[r²SCAN+rVV10 with HSE06 band edges] orthorhombic Sr3SnAs4 (strontium tin arsenide) (Pnma), tellurium incorporated on the arsenic sublattice, 4c site at fractional coordinates (0.02, 0.25, 0.39), growth optimized for forming this defect (remark: further charges may be stable): formation energy with Fermi level in mid gap = 0.90 eV
[HSE06] 4H-silicon carbide (P6_3mc), tantalum incorporated on the silicon sublattice, Wyckoff position 2a (0, 0, 0) (remark: further charges may be stable): emission width at 300 K (hole capture at charge 0) = 0.44 eV
[r²SCAN+rVV10 with HSE06 band edges] Ge2SeS (P21/m), Ga on Ge's site, site 2e at 0.36 0.25 0.88, in the growth that favours it most: formation energy with Fermi level in mid gap = 0.79 eV
[r²SCAN with HSE06 band edges] tetragonal CaZnF4 (calcium zinc fluoride) (I4_1/a), fluorine monovacancy, at the allowed chemical potentials that minimize its formation energy: formation energy with Fermi level at valence band top (charge +1) = -4.13 eV, formation energy with Fermi level at valence band top (charge 0) = 1.98 eV, formation energy with Fermi level at valence band top (charge -1) = 7.44 eV
[r²SCAN with HSE06 band edges] BaV8O21 (P-1), Si on V's site, site 2i at 0.46 0.18 0.08: unpaired electrons (charge +2) = 1, unpaired electrons (charge +1) = 0.00, unpaired electrons (charge 0) = 1, unpaired electrons (charge -1) = 0.00
[r²SCAN with HSE06 band edges] tetragonal copper magnesium tin sulfide (I-42m): p type limit above valence band = 0.28 eV, n type limit below conduction band = 0.54 eV
[HSE06] triclinic Ir1 O9 P3(001) (P-1), top layer a half-occupied layer of Ir, then O, from the bulk band edges: electron affinity = 2.69 eV
[r2SCAN] L12 Mn3Ge (Pm-3m), dilute P solute (remark: it replaces Ge; with a chemical potential of -0.48 eV for the replaced atom): heat of solution from its element = -0.80 eV